DFT results

According to HSE06 hybrid DFT, an argon interstitial defect in monoclinic Ga2O3 (remark: the guest may have taken a host atom's site) has a closest argon–oxygen distance, charge state +2 of 2.58 Å.